At the DFT (r2SCAN) level, the (001) facet of GaZr3 in No. 51 shows a specific surface energy of 1.40 J/m2.

At the DFT (r2SCAN) level, the (100) surface of Hf in Im-3m shows a specific surface energy of 1.64 J/m2.

According to DFT (r2SCAN), the (001) facet of B4Bi2NaTa11 in No. 47 has a specific surface energy of 0.31 J/m2.

According to DFT (r2SCAN), the (130) facet of AsCZr4 in No. 36 has a specific surface energy of 1.54 J/m2.

At the DFT (r2SCAN) level, the (221) facet of AgMoO3 in No. 221 (remark: perhaps lowered by a distortion) shows a specific surface energy of 1.12 J/m2.

According to DFT (r2SCAN), the (100) surface of rock-salt ZrC in Fm-3m has a specific surface energy of 1.71 J/m2. When ZrC (Fm-3m) is measured, the mean surface energy is 0.9 J/m².

At the DFT (r2SCAN) level, the (100) facet of AcB6C3La2Ni6 in No. 71 (no spin) shows a specific surface energy of 1.62 J/m2.

According to DFT (r2SCAN), the (101) facet of Os2Re2YZr in No. 12 has a specific surface energy of 2.53 J/m2.

According to r2SCAN+rVV10, the (10-14) surface of Ba2Th2SbAs3 in R-3m has a specific surface energy of 1.19 J/m2.

At the DFT (r2SCAN) level, the (120) facet of GaSi3Ta5 in No. 62 shows a specific surface energy of 2.21 J/m2.

According to DFT (r2SCAN), the (001) facet of InSe in No. 58 has a specific surface energy of 0.38 J/m2.

At the DFT (r2SCAN) level, the (01-12) facet of Ni2Si in No. 164 (no spin) (remark: perhaps lowered by a distortion) shows a specific surface energy of 1.71 J/m2.